Calculated properties

[GGA-PBEsol] Pca2_1 HfO2:(Al,Y) with 3.12% Al and 3.12% Y on the cation sublattice and 1.56% charge-compensating V_O on the O sublattice, stress-free, one quasi-random Hf30AlYO63 cell, single domain, axis 1 the long one and 3 along the polarization as counted from fluorite (remark: not checked against measurements): elastic constant C11 = 345 GPa, elastic constant C22 = 381 GPa, elastic constant C33 = 380 GPa, elastic constant C23 = 127 GPa, elastic constant C13 = 105 GPa, elastic constant C12 = 136 GPa
[r2SCAN+rVV10] clean (0001) surface of the β polymorph of Si3N4, band of the umbrella of CH3 bonded to Si (2 modes per cell) at the reacting site after the step SiMe3(NMe2) → SiMe3* + NMe2*, 1.5 nm² cell (remark: such values missed their lab check in r2SCAN+rVV10; the product may have lower forms): harmonic wavenumber (intensity-weighted mean) = 1277 cm-1, harmonic wavenumber with D in place of H = 1004 cm-1
[HISS] N on Si's site with added H near the interface of pseudomorphic Si0.75Ge0.25 on Si(001), 7.9 Å into the Si0.75Ge0.25 from interface 1 (remark: one site in one model; one charge is only metastable; the passivant doesn't stay bonded at the defect; the same calculation in HSE06 missed its lab check): transition level above valence band of Si0.75Ge0.25 (+1/0) = -0.22 eV, transition level above valence band of Si0.75Ge0.25 (0/-1) = 1.47 eV
[r2SCAN molecular dynamics] dimerized Si(100) (2×1) with a single Cl chemisorbed on every dimer atom, one impact of a neutral 50 eV Ar atom, incident at 55° from the normal, on a line that passes 0.91 Å from Cl 1.9 Å above the top and 1.65 Å from Si 1.2 Å below the top, slab at 0 K (remark: not checked against measurements; one trajectory, not a mean): kinetic energy of the reflected Ar = 3.04 eV, share of its energy that the reflected Ar keeps = 6.1 %, kinetic energy of the Cl ejected from the front = 6.05 eV, exit angle of the Cl ejected from the front (from the normal) = 49 degrees, exit angle of the reflected Ar (from the normal) = 44 degrees, scattering angle of the reflected Ar (from its incident direction) = 82 degrees
[r2SCAN-D4//ωB97X-D3(BJ)] gas-phase dissociative ionization e⁻ + Ti(tBu)(OMe)3 → Ti(tBu)(OMe)2 + OCH3⁺ (rearranged) + 2 e⁻ (remark: not checked against measurements): thermochemical threshold energy at 0 K = 11.91 eV
[one-shot HSE06 on r2SCAN+rVV10 orbitals and geometries] (001) slab in vacuum with 6 cation layers cleaved from bulk θ-Al2O3 (space group C2/m), indexed on a 11.8 × 2.9 × 5.6 Å cell, 2×1 cell, with 3 H2O taken up on each face per 34 Å² cell (remark: the same calculation in r2SCAN+rVV10 missed its lab check): energy change from the bare film (per H2O taken up, negative if favorable) = -1.628 eV
[GGA-PBEsol] polar Pca2₁ phase of Hf0.5Zr0.5O2 doped with N on 3.12% of anion sites and compensated by vacancies on 1.56% of O sites, (111) film at +2% biaxial strain, one quasi-random Hf16Zr16O61N2 cell (remark: not checked against measurements): computed band gap (counting any defect levels) = 3.3 eV
[ωB97M-V/SMD//B3LYP-D4] intermediate no. 3 in the aqueous H3PO4 reaction that cleaves the W-O bond of WO2(OH)-OWO2OH, a WO3 cluster model, 4 further explicit waters, etchant at 1 mol/L, a path on which the metal first binds the new group; at this point: with the bond whole and a new group other than water on the metal: W-O Wiberg bond order (bond to the leaving group) = 0.27, intrinsic atomic orbital charge on the central W = 2.07 e, intrinsic atomic orbital charge on the leaving O = -0.83 e
[optB86b-vdW on r2SCAN geometries] HfC in Fm-3m, Pt migration by the vacancy mechanism, on C's site, paired with a vacancy of C (remark: not checked against measurements; activation energies built on it missed their lab check): migration barrier (in all three dimensions) = 3.98 eV, top of the highest hop in which the guest moves (above the lowest guest-vacancy pair) = 2.14 eV
[r2SCAN+rVV10//rev-vdW-DF2] AlCp adsorbed on Al-terminated NiAl(100) (remark: the same calculation in rev-vdW-DF2 missed its lab check; an adsorbate's ring lies on the surface, and has nearly left its metal): formation energy (against AlCp(g)) = -2.79 eV, formation energy (against Al(s), CH4(g) and H2(g)) = 4.96 eV
[GGA-PBEsol] layered hexagonal AlN alloyed with Ca and Zr (16.7% and 16.7% of the cation sublattice, respectively), flat layers imposed, clamped to the wurtzite phase's (0001) plane at +2% biaxial strain, one quasi-random Al32Ca8Zr8N48 cell (remark: not checked against measurements): energy relative to the wurtzite film = 158.7 meV per formula unit
[r²SCAN] TiAl(100) slab in No. 123, L10 structure, 15.9 Å slab, relaxed in the 1×1 cell, cut between atomic planes 1.99 Å apart, with Ti and Al outermost on both sides (remark: r2SCAN probably overstates the clean faces' magnetism): work function = 4.0 eV